1. CoBe3 (space group I4/mmm): r2SCAN bulk modulus 163 GPa